Crystal, System, Functional, Remark, Result
interstitial H near the interfaces of the HfO2/SiO2 stack on Si(110), "5.2 Å into the amorphous HfO2 from interface 3, the second interface of SiO2 with HfO2, bonded to 1 O at charge +1, bonded to 2 Hf at charge -1", HSE, one site in one model; its depth differs with its charge; this method missed its lab check, transition level above valence band of Si (+1/-1) 0.61 eV; transition level below conduction band of Si (+1/-1) 0.51 eV; transition level above valence band of amorphous HfO2 (+1/-1) 3.31 eV; transition level below conduction band of amorphous HfO2 (+1/-1) 2.25 eV; transition level above valence band of amorphous SiO2 (+1/-1) 3.81 eV; transition level below conduction band of amorphous SiO2 (+1/-1) 3.66 eV
a regular Si-Si bond with added F near the interface of nitrided SiO2 on Si(001), 1.2 Å into the Si from interface 1, TASK, one site in one model; a metastable level in HSE06; the defect moves or rebonds away from this site; the same calculation in HSE06 missed its lab check, transition level above valence band of Si (+1/0) 0.59 eV; transition level above valence band of Si (0/-1) 0.59 eV